Calculated properties

Within PW91, L12 Tl3La is found to have a density of states within about 0.2 eV of the Fermi level of 0.466 states/eV per atom.